First-principles data

With r2SCAN+rVV10, we obtain for Ba₆P₂N (P2₁/c) a number of electrons outside the atoms per formula unit of 0.14.